Calculated properties

r2SCAN+U predicts that CrVO4-type iron orthovanadate(010) has an E_surf of 0.63 J/m2.

r²SCAN predicts that a (116) slab of orthorhombic yttrium germanide (Y₃Ge₈) [Immm] has an E_surf of 0.82 J/m2.

r²SCAN gives a (101̄1) slab of hexagonal zirconium manganese iron silicide (Zr₄Mn₃Fe₃Si₂) [P6̄m2] an E_surf of 2.15 J/m2.

r2SCAN+rVV10 gives a (001) slab of orthorhombic barium lanthanum palladium germanide (BaLaPdGe) [Pmmn] an E_surf of 0.40 J/m2.

r²SCAN gives the (001) surface of SnSeS [Pmn21] an E_surf of 0.03 J/m2.

r2SCAN+rVV10 gives a (311) slab of cubic ruthenium platinum arsenide (RuPtAs) [Fm3̄m] an E_surf of 1.90 J/m2.

r²SCAN predicts that a (131) slab of orthorhombic titanium vanadium boride (TiVB₃) [Cmcm] has an E_surf of 3.26 J/m2.

r²SCAN gives the (010) surface of BaSr3Ga2Nb2O12 [Ibam] an E_surf of 1.21 J/m2.

r²SCAN gives monoclinic TiSi₂O₆(100) [C2/c] an E_surf of 0.76 J/m2.

r²SCAN gives rhombohedral Pd-Al compound Pd₃Al₅(101̄4) [R3̄m] an E_surf of 1.26 J/m2.

r2SCAN+U gives a (112̄0) slab of rhombohedral calcium iron oxide (Ca₄Fe₁₄O₂₅) [R32] an E_surf of 0.97 J/m2.

r²SCAN gives a (001) slab of monoclinic strontium gadolinium oxide (Sr₂₁Gd₂O₂₄) [P2/m] an E_surf of 0.60 J/m2.

r2SCAN+rVV10 gives the (10-17) surface of K2H(CN) [R3m] an E_surf of 0.29 J/m2.

r²SCAN predicts that the (211) surface of Ca4Al6O13 [I-43m] (remark: may be polar) has an E_surf of 1.79 J/m2.

r²SCAN predicts that the (101) surface of Ti2Co2GeTe [P-4m2] (no spin) (remark: may be polar) has an E_surf of 1.75 J/m2.

r²SCAN gives rhombohedral K₄Li₃Tl₂Ga₃F₁₈(101̄4) [R3̄m] an E_surf of 0.38 J/m2.

r²SCAN predicts that tetragonal Cu₂RuSiSe₄(102) [I4̄2m] has an E_surf of 0.26 J/m2.

r²SCAN predicts that cubic Sc₃ZrRh₄SbTe₃(110) [P4̄3m] (remark: may be polar) has an E_surf of 1.24 J/m2.

r2SCAN+rVV10 gives a (210) slab of cubic calcium magnesium selenide (Ca₃MgSe₄) [Pm3̄m] an E_surf of 0.74 J/m2.

r2SCAN+rVV10 predicts that rhombohedral LuAg₃Sb₂S₆(101̄1) [R3̄] has an E_surf of 0.24 J/m2.

r2SCAN+rVV10 gives a (015) slab of orthorhombic magnesium tin selenide (MgSnSe₂) [Pnma] an E_surf of 0.41 J/m2.

r²SCAN gives triclinic AuCd₁₆Ge₈Si₈P₃₁(110) [P1] an E_surf of 0.75 J/m2.

r²SCAN gives a (011̄3) slab of trigonal Tl₂S₃ (dithallium trisulfide) [P3m1] an E_surf of 0.14 J/m2.

r²SCAN predicts that tetragonal Ta-Au compound TaAu₂(001) [I4/mmm] has an E_surf of 1.46 J/m2.

r²SCAN predicts that tetragonal LiPrSiO₄(100) [I4̄] has an E_surf of 0.91 J/m2.

r²SCAN gives a (101̄1) slab of trigonal lanthanum titanium tantalum oxide (LaTiTaO₆) [P312] an E_surf of 0.85 J/m2.

r²SCAN predicts that triclinic Zn₅Ga₁₆Sn₃SbAs₂₃(001) [P1] has an E_surf of 0.65 J/m2.

r²SCAN gives the (02-21) surface of Pb2GaTaO6 [R3] an E_surf of 0.93 J/m2.

r²SCAN gives a (001) slab of tetragonal Co₃B (tricobalt boride) [I4/mcm] an E_surf of 2.14 J/m2.

r²SCAN gives a (001) slab of monoclinic Sm₂O₂(CO₃) (samarium dioxymonocarbonate) [C2/c] an E_surf of 1.06 J/m2.

r²SCAN predicts that orthorhombic Tl₂SiO₅(101) [Pnnm] has an E_surf of 0.58 J/m2.

r²SCAN predicts that the (010) surface of VNiB3 [Cmcm] has an E_surf of 1.85 J/m2.